| Compound | Space group | Theory | Stiffness coefficient c45 [GPa] | Stiffness coefficient c46 [GPa] | Stiffness coefficient c56 [GPa] |
|---|---|---|---|---|---|
| C8H5Mn2NO8 | P-1 | r2SCAN+rVV10 | -0.7 | 6.7 | 0.2 |